NaBeBN2 (Fmmm, orthorhombic) by DFT (r2SCAN) (remark: without LO-TO splitting) -> highest zone-center phonon frequency 1413 cm-1
ZnHfN2 (P3m1, trigonal) by DFT (r2SCAN) -> formation energy -1.2 eV/atom
MoReO6 (P4/mmm, tetragonal) by DFT (r2SCAN) -> density 5.87 g/cm³, energy above competing phases 39 meV/atom, cohesive energy 5.66 eV/atom, states at Fermi level 0.16 per eV per atom
KNaSn2Br6 (R3, rhombohedral) by DFT (r2SCAN) -> formation energy -1.2 eV/atom
KVWO6 (P41, tetragonal) by r2SCAN, of the electrons alone, at long wavelengths -> refractive index 2.117, birefringence 0.201
strontium metaborate (SrB2O4) (Pbcn, orthorhombic), compare: structure by RPBE against the same structure -> energy in RPBE above the lower structure in its try's report -56 meV per atom
LiBeSb (F-43m, cubic), element: Sb by PBEsol, harmonic -> lowest optical phonon at Γ (negative if imaginary) by PBEsol 298 cm⁻¹, highest phonon at Γ without the LO shift by PBEsol 460 cm⁻¹, lowest phonon among the waves that double the cell (negative if imaginary) by PBEsol 90 cm⁻¹, most imaginary phonon (negative, or 0 if there is none) by PBEsol 0 cm⁻¹, top of the phonon spectrum by PBEsol 516 cm⁻¹, mean phonon frequency by PBEsol 290 cm⁻¹
La2RhN3 (Immm, orthorhombic) by r2SCAN+rVV10 -> net magnetic moment 0.0 μB/atom
PbBrCl3 (P21/m, monoclinic) by hybrid DFT (HSE06) -> theoretical least direct gap 2.98 eV
CaPaP2 (R-3m, rhombohedral) by r2SCAN, from the Fermi surface -> mean plasma frequency 1.44 eV
PmTaO4 (C2/c, monoclinic) by DFT (r2SCAN) -> electronic permittivity 4.29, lowest optical vibration at Γ 105 cm⁻¹, highest vibration at Γ, with the longitudinal shift 832 cm⁻¹, mean frequency of the polar vibrations 173 cm⁻¹
indium telluride chloride (InTeCl) (Pnnm, orthorhombic) by DFT (r2SCAN) -> mean electron effective mass 0.26 m_e